DFT results

elemental silicon-I, In$_{\mathrm{Si}}$-Se$_{\mathrm{Si}}$ pair, charge 0, spin 1/2, about C3v symmetry, nucleus: Si with 4 Si at 2.36 Å, 4.49 Å from the atom with the most spin, mean of 3 alike; DD-PBE0 on HSE06 geometries (remark: probably depends on the cell's size; the isotropic part lacks core polarization); isotropic ²⁹Si hyperfine coupling a: -9.97 MHz; axial ²⁹Si hyperfine coupling b (A∥ = a + 2b): 0.04 MHz
zinc blende carborundum, C$_{\mathrm{Si}}$-N$_{\mathrm{C}}$ pair, 3C polytype, charge 0, spin 1/2, about C3v symmetry, nucleus: Si with 4 C at 1.87 to 1.91 Å, 2.66 Å from the atom with the most spin, mean of 3 alike; PBEsol on HSE06 geometries (remark: the isotropic part lacks core polarization); isotropic ²⁹Si hyperfine coupling a: -23.6 MHz; axial ²⁹Si hyperfine coupling b (A∥ = a + 2b): -1.77 MHz
sinoite (disilicon dinitride oxide), point defect Mn$_{\mathrm{Si}}$, charge -1, spin 2, about C1 symmetry, nucleus: Si with 1 O at 1.64 Å and 3 N at 1.68 to 1.74 Å, 3.0 Å from the atom with the most spin; r²SCAN on HSE06 geometries (remark: the isotropic part lacks core polarization); isotropic ²⁹Si hyperfine coupling a: -4.47 MHz; axial ²⁹Si hyperfine coupling b (A∥ = a + 2b): -0.58 MHz
hafnon (hafnium orthosilicate), Si$_{\mathrm{Hf}}$-Si$_{\mathrm{Hf}}$ pair, charge +2, spin 1, about C1 symmetry, nucleus: Si with 4 O at 1.60 to 1.68 Å, part of the defect, 3.99 Å from the atom with the most spin; r²SCAN on HSE06 geometries (remark: the isotropic part lacks core polarization); isotropic ²⁹Si hyperfine coupling a: 0.14 MHz; axial ²⁹Si hyperfine coupling b (A∥ = a + 2b): -0.17 MHz
β-trisilicon tetranitride (P6$_{3}$/m), Si$_{\mathrm{N}}$-Ti$_{\mathrm{Si}}$ pair, charge +2, spin 3/2, on the N site with 3 Si at a mean 1.74 Å, about Cs symmetry, nucleus: Si with 4 N at 1.73 to 1.74 Å, 4.85 Å from the atom with the most spin, mean of 2 alike; HSE (remark: the ground state is unsure; the isotropic part lacks core polarization); isotropic ²⁹Si hyperfine coupling a: -5.66 MHz; axial ²⁹Si hyperfine coupling b (A∥ = a + 2b): -0.51 MHz
α-quartz SiO2 (P3221), S on O's site next to a vacancy of O, charge -1, spin 1/2, about C1 symmetry, nucleus: Si with 3 O at 1.66 to 1.68 Å and 1 Si at 2.37 Å, 2.37 Å from the atom with the most spin; PBEsol on HSE06 geometries (remark: a lower, rearranged state exists; the isotropic part lacks core polarization); isotropic ²⁹Si hyperfine coupling a: -461 MHz; axial ²⁹Si hyperfine coupling b (A∥ = a + 2b): -23.4 MHz
polar orthorhombic hafnium dioxide (Pca2$_{1}$), Si$_{\mathrm{Hf}}$-Si$_{\mathrm{Hf}}$ pair, charge -1, spin 1/2, about C1 symmetry, nucleus: Si with 3 O at 1.65 to 1.69 Å, part of the defect and with the most spin; r²SCAN on HSE06 geometries (remark: this charge is never the stable one; the electron may be partly the host's own; the isotropic part lacks core polarization); isotropic ²⁹Si hyperfine coupling a: -1513 MHz; axial ²⁹Si hyperfine coupling b (A∥ = a + 2b): -59.8 MHz
sapphire (aluminium oxide), C$_{\mathrm{O}}$-Si$_{\mathrm{Al}}$ pair, charge +1, spin 1, about C1 symmetry, nucleus: Si with 5 O at 1.78 to 1.92 Å and 1 C at 1.83 Å, part of the defect, 1.83 Å from the atom with the most spin; r²SCAN on HSE06 geometries (remark: the isotropic part lacks core polarization); isotropic ²⁹Si hyperfine coupling a: 38.3 MHz; axial ²⁹Si hyperfine coupling b (A∥ = a + 2b): -0.53 MHz